Computed values

We ran DFT-PBEsol on the (11-20) surface of CaSn2Te3 (P-3m1) (6.7 Å film) and found that its VBM depth below vacuum is 4.09 eV.
When the (110) surface of Rb2NaRhF6 (Fm-3m) (9.0 Å film) is calculated with r2SCAN+D3(BJ), the VBM depth below vacuum is 5.43 eV.
When a sheet of ZrPtSe4 (C2/m) (1 layer) is calculated with DFT (LDA), the VBM depth below vacuum is 5.47 eV.
We ran HISS on the (001) surface plane of CsHg2GaSe4 (No. 23) (4.6 Å film) and found that its VBM depth below vacuum is 6.36 eV.
When an atomically thin sheet of SbTeBr (No. 156) (3 layers) is calculated with DFT (LDA) (remark: doubtful), the VBM depth below vacuum is 6.22 eV.
When the (010) surface plane of Ba2CaUO6 (No. 14) (9.1 Å film) is calculated with HSEsol, the VBM depth below vacuum is 5.66 eV.
When the (001) surface plane of gadolinium disulfide (No. 14) (15.5 Å film) is calculated with HISS, the VBM depth below vacuum is 5.68 eV.
We ran sX-LDA on the (100) surface plane of Ag2HgSI2 (No. 36) (20.3 Å film) and found that its VBM depth below vacuum is 6.79 eV.